First-principles data

formula  space group  system  functional  remark  result  experiment
ScGaAl2N4  Pm  point defect Zn_Ga, 1 in 4  LDA+U  -  net spin moment of the cell 0.999 μB; largest spin moment on one atom 0.138 μB  -
Pb3Sn2SeTe4  I4mm  (100) surface, 8.9 Å film  DFT (PBEsol)  -  surface energy 0.3 J/m²  -
Ta2O5  Pmmn  point defect F_O (site 3 of 3), 10% F  DFT (PBEsol)  -  computed widest gap near the Fermi level 2.196 eV; computed gap between filled and empty levels 0.000 eV  undoped Ta2O5 (phase not stated): band gap 3.9 eV
SnPbSeTe  I-4m2  -  LDA (VWN)  doubtful: it includes the strain energy of another functional's geometry  energy of mixing from Pb2SeTe and Sn2SeTe in the P4/mmm structure 3.890 meV/atom  -